With RPBE//rev-vdW-DF2, we obtain for the reaction SiH3Cl* → SiH3* + Cl* on Co/Si-terminated CoSi(100) precovered with 1.3 iPr-amd per nm² (1.56 nm² cell, iPr-amd: N,N'-diisopropylacetamidinate) (remark: not checked against measurements; it may split as it lands) a ΔE_rxn (species adsorbed separately) of -0.30 eV. Calculations on an O vacancy in amorphous In-Ga-Zn oxide (In:Ga:Zn = 1:3:2) (mean over sites) with DD-PBE0 (remark: a learned potential made the glass; not checked against measurements) yield an EC − ε(+2/0), both charge states at one site of 0.86 eV. Calculations on the reaction Ge-Ge + H2 → Ge-H + H-Ge of one molecule with one Ge-Ge bond in GeSe with an amorphous structure (one typical bond, r = 2.55 Å, attacked Ge with CN_Se = 2 and CN_Ge = 2, leaving Ge with CN_Se = 3 and CN_Ge = 1, leaving-atom angles to the bond 105°/115°/132°) with r2SCAN+rVV10 (remark: a learned potential made the glass; other bonds change too; includes a lasting rearrangement of the glass; a higher saddle may lie on the way) yield a ΔE_ZPE at the TS (vs. free gas + empty glass) of 0.08 eV. Calculations on the reaction C3H7* → H* + C3H6(g) (β-hydride elimination; the group's β H atom goes to the Si atom that bore the alkyl) at the two atoms of one dimer (Si-C3H7 and Si-H) on otherwise hydrogen-covered, 2×1-reconstructed (001) surface of silicon (2.36 nm² supercell) with transition-state theory on HSE06-D3(BJ)//r2SCAN+rVV10 with a ωB97M-V cluster correction (remark: not checked against measurements) yield a base-10 logarithm of the rate constant in s⁻¹ for crossing the activation barrier at 400 °C of -10.9, a base-10 logarithm of the rate constant in s⁻¹ for crossing the activation barrier at 600 °C of -5.3, a base-10 logarithm of the rate constant in s⁻¹ for crossing the activation barrier at 800 °C of -1.7 and a base-10 logarithm of the rate constant in s⁻¹ for crossing the activation barrier at 1000 °C of 0.8.